Calculated properties

Q: What does DFT-r2SCAN give for the (10-12) surface of YCo3B2 (P6/mmm)?
A: The surface energy is 2.50 J/m².

Task: estimate the DFT-r2SCAN result for Ba₃As₁₄ (#166).
Answer: magnetic moment 0.00 μB per atom

Q: What does DFT-HSE06 give for tetraarsenic trisulfide (As₄S₃) (#160)?
A: The calculated least direct gap is 3.07 eV.

Q: What does DFT-r2SCAN give for the (213̄0) facet of Th₂SiC (#194) (remark: perhaps lowered by a distortion)?
A: The surface energy is 0.45 J/m².

Task: estimate the DFT-r2SCAN result for HfTa2O7 (Pnna).
Answer: shear modulus 72 GPa and Young's modulus 187 GPa

Task: estimate the the study of adsorption in HSE06 (starting from r2SCAN's structures) result for the (100) surface of BaCu2O2 (I41/amd) (slab: large).
Answer: adsorption energy of CO by HSE06 -1.40 eV

Task: estimate the DFT-r2SCAN result for TiMo2In2C2 (P63/mmc).
Answer: volume 14.5 Å³ per atom

Task: estimate the r2SCAN+rVV10 result for TlVO2F2 (Cmcm).
Answer: formation energy -2.42 eV per atom